Crystal, Symmetry, Method, Remark, Calculated band gap [eV]
Sm2MgSe4, Fd-3m, hybrid DFT (HSE06), 4f levels left out, 1.9